crystal	symmetry	functional	result
Ni3Cu4Au2	C2/m	DFT-r2SCAN	Fermi-level DOS projected onto Ni 3d orbitals (per eV per Ni atom) 1.05; Fermi-level DOS projected onto Cu 3d orbitals (per eV per Cu atom) 0.12; Fermi-level DOS projected onto Au 5d orbitals (per eV per Au atom) 0.11
C14H11FN2O3	Cc	r2SCAN+rVV10	mean Bader effective charge Q_B of C 0.27 e; mean Bader effective charge Q_B of H 0.13 e; mean Bader effective charge Q_B of O -1.18 e; mean Bader effective charge Q_B of N -0.53 e; mean Bader effective charge Q_B of F -0.69 e